DFT results

Within DFT-PBEsol, an Au adatom on Hf(0001) (remark: the same calculation in r2SCAN+rVV10 missed its lab check on metal adatoms) is found to have an adsorption energy relative to the free atom (negative = bound) of -4.836 eV.
Within r2SCAN+rVV10, a single Ir adatom on Ni(111) under 1.5% of biaxial compression (remark: this method missed its lab check on metal adatoms) is found to have an adsorption energy relative to the free atom (negative = bound) of -5.138 eV.